Computed values

| formula | symmetry | system | theory | result |
|---|---|---|---|---|
| hexagonal ruthenium monoboride | P-6m2, No. 187 | +2.4% biaxial strain in the (11-20) plane | DFT (PBEsol) | D(E) averaged from about 0.2 eV below to about 0.2 eV above EF 0.278 states/eV per atom; mean carrier speed at the Fermi energy 6.499 10⁵ m/s; E_strain 24.64 meV per atom; average in-plane stress (tensile positive) 16.02 GPa |
| tetragonal Ni2Pd2GeSi | P4mm, No. 99 | - | optB88-vdW | D(E) averaged from about 0.2 eV below to about 0.2 eV above EF 0.158 states/eV per atom |
| tetragonal Ba-Al-Sn compound BaAl2Sn2 | I4/mmm, No. 139 | - | DFT (PBEsol) | D(E) averaged from about 0.2 eV below to about 0.2 eV above EF 0.319 states/eV per atom; unscreened plasma energy averaged over polarisation directions 4.589 eV; ħω_p,ab 4.558 eV; Drude plasma frequency for light polarized along c 4.650 eV; mean ρ0 × λ over crystal directions 20.97 10⁻¹⁶ Ω m²; ab-plane ρ × λ 21.87 10⁻¹⁶ Ω m² |
| Zr4GaSi | I422 | - | hybrid DFT (HSE06) | D(E) averaged from about 0.2 eV below to about 0.2 eV above EF 0.585 states/eV per atom; Hill shear modulus 82.86 GPa; modulus of elasticity (Hill average) 202.6 GPa; c11 205.9 GPa; c12 65.55 GPa; c13 79.20 GPa |